Task: estimate the r2SCAN+U result for MnScTiO5 (Cmc21, #36).
Answer: density ρ 3.95 g cm⁻³ and energy relative to competing phases 50 meV/atom

Q: What does r²SCAN give for paramelaconite (Cu4O3)?
A: The B_0 is 140 GPa.

Task: estimate the r2SCAN+rVV10 result for Sb2B9N9 (P321, #150).
Answer: magnetic moment 0.00 Bohr magnetons per atom

Task: estimate the r2SCAN+rVV10 result for NiVTeS3 (P3m1, #156).
Answer: density ρ 4.96 g cm⁻³, energy relative to competing phases 122 meV/atom, E_coh 4.20 eV/atom and DOS(E_F) 0.58 per eV per atom

Task: estimate the r²SCAN result for SrZr2N2S2 (Amm2).
Answer: mean atomic volume 19.6 Å3/atom

Q: What does r2SCAN+rVV10 give for Y2TiS5 (P1, #1) (no spin)?
A: The density ρ is 4.06 g cm⁻³, the E_coh is 5.61 eV/atom and the DOS(E_F) is 0.306 per eV per atom.

Task: estimate the r²SCAN result for Sr2LaGaS5 (Pnma, #62).
Answer: mean atomic volume 24.8 Å3/atom

Q: What does GGA-PBEsol give for Li10Rh2H7 (P-3m1, #164)?
A: The mean atomic volume is 9.2 Å3/atom.